Calculated properties

HSE06 predicts that FrLiSnF6 (P312) has a calculated band gap of 7.4 eV. HSE06 gives TlZnBr3 (P1) a calculated band gap of 4.5 eV. HSE06 gives rhombohedral Sr3HoRhO6 (R-3c, #167) (remark: 4f levels left out) a calculated band gap of 4.1 eV. HSE06 gives monoclinic KCrH2F6 (C2/c, #15) a calculated band gap of 5.4 eV. HSE06 gives triclinic Li2PaMoO6 (P-1, #2) a calculated band gap of 1.6 eV. r2SCAN predicts that hexagonal Sr4Zn3Si5 (P-6m2, #187) has a calculated band gap of 0.0 eV. HSE06 gives Ca2Ni4AsP3 (P-4m2) a calculated band gap of 0.0 eV. r2SCAN predicts that tetragonal CrAl14 (P42/mnm, #136) has a calculated band gap of 0.0 eV. HSE06 gives monoclinic Ba2HfS4 (P21/m, #11) a calculated band gap of 3.4 eV. r2SCAN gives monoclinic Ca3PtAu3 (C2/m, #12) a calculated band gap of 0.0 eV. r2SCAN predicts that Hf3ZrAs4 (P3m1) has a calculated band gap of 0.0 eV. r2SCAN predicts that monoclinic LaPt2Zn3 (C2/m, #12) has a calculated band gap of 0.0 eV.